First-principles data

[BSE on r2SCAN] SrLu2S4 (Pnma): linear dichroism of the S K edge = 0.05 Mb, depth of the S K edge's first peak under the conduction band by the Bethe-Salpeter equation = -4.3 eV